When CaLaAsTe (R3m) is calculated with TASK, the calculated lowest direct band-gap energy E_dir is 2.303 eV.